First-principles data

crystal	system	theory	remark	share of the named motion in the band [%]
α-cristobalite SiO₂(101) with a single-silanol density of 4.9 nm⁻²	band of the symmetric Si-Cl stretch of Cl bonded to Si (one mode per cell) at the reacting site after the step O-H* + Si(nPr)Cl3 → O-SiCl3* + C3H8, slab model with a cell area of 1.6 nm²	r²SCAN+rVV10	the product may have lower forms; less sure, as it couples to atoms that were held	78